Calculations on gaseous MoOCl3⁻ (triplet, anion of: trichlorooxomolybdenum) with B2GP-PLYP-D3(BJ)//ωB97X-D3(BJ) (remark: the singlet is spin-contaminated, so the true gap is probably about twice this) yield an electronic energy of the singlet relative to the triplet of 0.29 eV.

Calculations on gaseous Nb(NtBu)⁻ (triplet, anion of: (tert-butylimido)niobium) with PBE0-D3(BJ)//ωB97X-D3(BJ) (remark: the singlet is spin-contaminated, so the true gap is probably about twice this) yield an electronic energy of the singlet relative to the triplet of 0.37 eV.

With ωB97M-V//ωB97X-D3(BJ), we obtain for gaseous NiI(NH2) (name: amidoiodonickel) (remark: the singlet is spin-contaminated, so the true gap is probably about twice this) an electronic energy of the singlet relative to the triplet of 0.52 eV.

Calculations on gaseous V(O)H2⁺ (triplet, rearranged, cation of: dihydridooxovanadium) with ωB97M-V//ωB97X-D3(BJ) (remark: the singlet is spin-contaminated, so the true gap is probably about twice this) yield an electronic energy of the singlet relative to the triplet of 0.39 eV.

Calculations on gaseous NbCl3 (name: niobium trichloride) with r²SCAN-D4//ωB97X-D3(BJ) (remark: the singlet is spin-contaminated, so the true gap may differ much) yield an electronic energy of the singlet relative to the triplet of 0.18 eV.

Calculations on gaseous MoH2F3⁻ (triplet, anion of: trifluorodihydridomolybdenum) with PBE0-D3(BJ)//ωB97X-D3(BJ) (remark: the singlet is spin-contaminated, so the true gap may differ much) yield an electronic energy of the singlet relative to the triplet of 0.21 eV.

Calculations on gaseous WCl3Br2⁻ (triplet, anion of: dibromotrichlorotungsten) with B2GP-PLYP-D3(BJ)//ωB97X-D3(BJ) (remark: the singlet is spin-contaminated, so the true gap is probably about twice this) yield an electronic energy of the singlet relative to the triplet of 0.40 eV.

Calculations on gaseous Hf(NCO)⁻ (triplet, anion of: (isocyanato)hafnium) with PBE0-D3(BJ)//ωB97X-D3(BJ) (remark: the singlet is spin-contaminated, so the true gap is probably about twice this) yield an electronic energy of the singlet relative to the triplet of 0.18 eV.

Calculations on gaseous RuO3F⁻ (triplet, anion of: fluorotrioxoruthenium) with ωB97M-V//ωB97X-D3(BJ) (remark: the singlet is spin-contaminated, so the true gap is probably about twice this) yield an electronic energy of the singlet relative to the triplet of 0.24 eV.

Calculations on gaseous MoCl3(NMe2) (name: trichloro(dimethylamido)molybdenum) with r²SCAN-D4//ωB97X-D3(BJ) (remark: the singlet is spin-contaminated, so the true gap is probably about twice this) yield an electronic energy of the singlet relative to the triplet of 0.32 eV.